Computed values

Calculations on a sheet of Te8 Ti3 V1 in R-3m, rhombohedral (layer number N = 1) with rVV10 yield a work function of 4.97 eV.
Calculations on a sheet of gamma-palladium(II) chloride in P21/c, monoclinic (2-layer) with HSE06 yield a theoretical band gap of 2.25 eV.
With HSE06, we obtain for a neutral Cr_Pd center (next to 4 Cr and 8 Pd) in Cr1 Pd6 V1 in P4/mmm, tetragonal (32-atom supercell) a density of states within about 0.4 eV of the Fermi level of 0.552 states/eV per atom, a spin polarisation near the Fermi level of 27.88 %, a net spin moment of the cell of 26.55 μB and a largest spin moment on one atom of 3.729 μB.
With HSE06+SOC, we obtain for a neutral Br vacancy (next to 3 V) in a sheet of V2CdBr6 (27-atom cell) (remark: not the ground state) an electron affinity of 3.23 eV.
Calculations on a Hf_Y center in Cu1 Se2 Y1 in P21/c, monoclinic (1/8 substitution) with r2SCAN yield a theoretical widest gap near the Fermi level of 1.018 eV and a theoretical gap between filled and empty levels of 0.000 eV.
Calculations on Ag4 Au10 Hf1 Zr1 in Cmmm, orthorhombic with vdW-DF-cx (remark: doubtful: it includes the strain energy of another functional's geometry) yield an energy of formation of -0.24 eV/atom.
With optB88-vdW, we obtain for a neutral Va_P center (4-fold site) in Ca3 In1 Na3 P4 in P63mc, hexagonal (44-atom supercell) (remark: doubtful: the moment doesn't fit the electron count, so bands are partly filled on this k-mesh) a net spin moment of the cell of 0.666 μB and a largest spin moment on one atom of 0.069 μB.
With GFN1-xTB (tight binding), we obtain for a neutral Se vacancy (site 1 of 3) in Ti2Mo2S5Se3 in P3m1 (36-atom cell) (remark: doubtful: it relaxed to a cell whose proportions differ from the given one's by over 8%) a density of states within about 0.4 eV of the Fermi level of 0.536 states/eV per atom.